r2SCAN run on Sr₂AuAl₇ in P4mm, No. 99, neutral interstitial Sr (Srᵢ), 40-site supercell finished: density of states within about 0.4 eV of the Fermi level = 0.280 states/eV per atom